With r2SCAN, we obtain for Sn2Ge7CSi2 (P1) a calculated density of 5.154 g/cm³, a nearest-neighbor distance averaged over all atoms of 2.257 Å, an a-axis lattice constant of 6.838 Å, a b lattice parameter of 6.839 Å, a cell parameter along the c axis of 6.848 Å and an average distance between Ge and its 4 nearest neighbours of 2.453 Å.

Calculations on HfZrB2 (Amm2) with r2SCAN yield a calculated density of 9.135 g/cm³, a nearest-neighbor distance averaged over all atoms of 2.217 Å, an average distance between Hf and its 7 nearest neighbours of 2.566 Å and an average distance between Zr and its 7 nearest neighbours of 2.577 Å.

Calculations on MgO2 (Pa-3) (-1.5% biaxial strain in the (001) plane) with r2SCAN yield a calculated density of 3.381 g/cm³, a nearest-neighbor distance averaged over all atoms of 1.673 Å, a shortest Mg–neighbor distance in the first coordination shell of 2.051 Å, a distance from Mg to its farthest first-shell neighbor of 2.085 Å and a perpendicular strain ε⊥ along the (001) normal of 0.922 %. When unstrained MgO2 (Pa-3) is measured, the density is 3.3 g/cm³.

Calculations on RaInO6I (P312) with r2SCAN yield a calculated density of 6.186 g/cm³, a nearest-neighbor distance averaged over all atoms of 2.022 Å, an a-axis lattice constant of 5.458 Å, a cell parameter along the c axis of 5.867 Å and a mean distance d_avg of the 6 nearest atoms from the In site of 2.169 Å.

Calculations on lanthanum indate (LaInO3) (Imma) with HSE06 yield a calculated density of 7.110 g/cm³, a nearest-neighbor distance averaged over all atoms of 2.189 Å, an a-axis lattice constant of 5.813 Å, a b lattice parameter of 8.377 Å, a cell parameter along the c axis of 5.788 Å and a mean distance d_avg of the 6 nearest atoms from the In site of 2.161 Å.

Calculations on NiAuAl2 (P3m1) with r2SCAN yield a calculated density of 8.718 g/cm³, a nearest-neighbor distance averaged over all atoms of 2.542 Å, an a-axis lattice constant of 2.869 Å, a cell parameter along the c axis of 8.274 Å and a mean distance d_avg of the 12 nearest atoms from the Au site of 2.791 Å.

Calculations on In4S3SeTe2 (R3m) with r2SCAN+D3(BJ) yield a calculated density of 5.762 g/cm³, a nearest-neighbor distance averaged over all atoms of 2.707 Å, an a-axis lattice constant of 3.952 Å, a cell parameter along the c axis of 56.86 Å and a mean distance between the In site and its first-shell neighbors of 2.765 Å.

With r2SCAN, we obtain for RbAlTe2 (I4/mcm) a calculated density of 4.372 g/cm³, a nearest-neighbor distance averaged over all atoms of 2.870 Å, an a-axis lattice constant of 8.915 Å, a cell parameter along the c axis of 7.027 Å and a mean distance d_avg of the 10 nearest atoms from the Rb site of 3.736 Å.